Computed values

Q: What does PET-OMat-S (machine-learned potential) give for CrNbVN3 (P-62c)?
A: The transverse speed of sound in a polycrystal is 4.427 km/s and the elastic Debye temperature is 680.4 K.

Q: What does MACE-MPA-0 (machine-learned potential) give for LuTaO4 (lutetium tantalate) (P1, triclinic)?
A: The transverse speed of sound in a polycrystal is 2.668 km/s and the elastic Debye temperature is 379.9 K.

Task: estimate the DFT (PBEsol) result for LiCu7O4 (C2/m, monoclinic).
Answer: transverse speed of sound in a polycrystal 1.191 km/s and elastic Debye temperature 174.7 K

Task: estimate the DFT (PBEsol) result for AgCuAl (Imm2, orthorhombic).
Answer: transverse speed of sound in a polycrystal 2.203 km/s and elastic Debye temperature 305.7 K

Q: What does DFT-LDA give for open-framework Si (Si24) (Cmcm)?
A: The transverse speed of sound in a polycrystal is 4.640 km/s and the elastic Debye temperature is 554.7 K.
When Si (Fd-3m) is measured, the transverse speed of sound is 5.34 km/s. When Si (phase not stated) is measured, the Debye temperature is 645 K (low-temperature value).

Task: estimate the Stillinger-Weber (force field) result for CdHgZnSe3 (C222, orthorhombic).
Answer: transverse speed of sound in a polycrystal 1.962 km/s and elastic Debye temperature 220.2 K

Q: What does DFT (PBEsol) give for ZnN2H4Se (P21)?
A: The transverse speed of sound in a polycrystal is 2.019 km/s and the elastic Debye temperature is 300.5 K.

Task: estimate the DFT (PBEsol) result for SnGeSi2O8 (C2/m, monoclinic).
Answer: transverse speed of sound in a polycrystal 5.105 km/s and elastic Debye temperature 804.0 K

Q: What does WC give for GaAlSb2 (P-4m2, tetragonal)?
A: The transverse speed of sound in a polycrystal is 2.478 km/s and the elastic Debye temperature is 267.5 K.

Task: estimate the GFN1-xTB (tight binding) result for ZrSe2 (Pca21).
Answer: transverse speed of sound in a polycrystal 2.243 km/s and elastic Debye temperature 262.3 K

Task: estimate the DFT (PBE) result for Pb3ZrTi2O9 (Cmm2, orthorhombic).
Answer: transverse speed of sound in a polycrystal 2.088 km/s and elastic Debye temperature 284.9 K

Task: estimate the DFT (PBEsol) result for In2AlP2As (P3m1, trigonal).
Answer: transverse speed of sound in a polycrystal 2.736 km/s and elastic Debye temperature 312.7 K

Q: What does GFN1-xTB (tight binding) give for SnSi9 (Imm2, orthorhombic)?
A: The transverse speed of sound in a polycrystal is 3.922 km/s and the elastic Debye temperature is 459.5 K.

Task: estimate the SevenNet-l3i5 (machine-learned potential) result for NbVW2 (Cm, monoclinic).
Answer: transverse speed of sound in a polycrystal 2.005 km/s and elastic Debye temperature 268.5 K

Task: estimate the r2SCAN meta-GGA result for In2GaP2Sb (P3m1).
Answer: transverse speed of sound in a polycrystal 2.630 km/s and elastic Debye temperature 291.3 K

Task: estimate the DFT (PBE) result for ScN (P63/mmc) (started as P-3m1).
Answer: transverse speed of sound in a polycrystal 4.984 km/s and elastic Debye temperature 729.2 K
In experiments on ScN (Fm-3m), the Debye temperature is 721 K.

Task: estimate the DFT (PBE) result for Mg2SnO4 (Pbam).
Answer: transverse speed of sound in a polycrystal 4.014 km/s and elastic Debye temperature 587.9 K
Experimentally, Mg2SnO4 (spinel, Fd-3m) has a transverse speed of sound of 3.91 km/s (polycrystal).

Task: estimate the DFT (PBEsol) result for Cd2SeTe (P-4m2).
Answer: transverse speed of sound in a polycrystal 1.588 km/s and elastic Debye temperature 169.2 K

Task: estimate the DFT (PBEsol) result for CaSrSn2O6 (Fm-3m, cubic).
Answer: transverse speed of sound in a polycrystal 3.973 km/s and elastic Debye temperature 556.6 K

Task: estimate the DFT (PBE) result for Au2PdIn (Pmmm).
Answer: transverse speed of sound in a polycrystal 1.468 km/s and elastic Debye temperature 188.6 K

Q: What does r2SCAN meta-GGA give for In4P3As (Pm, monoclinic)?
A: The transverse speed of sound in a polycrystal is 2.577 km/s and the elastic Debye temperature is 287.3 K.

Q: What does DFT (PBEsol) give for MoCu (P4/mmm, tetragonal)?
A: The transverse speed of sound in a polycrystal is 2.536 km/s and the elastic Debye temperature is 358.9 K.

Q: What does r2SCAN meta-GGA give for TaMo (Cmmm)?
A: The transverse speed of sound in a polycrystal is 2.332 km/s and the elastic Debye temperature is 305.8 K.

Task: estimate the PET-OMat-S (machine-learned potential) result for CoCu (Imma, orthorhombic).
Answer: transverse speed of sound in a polycrystal 2.762 km/s and elastic Debye temperature 410.0 K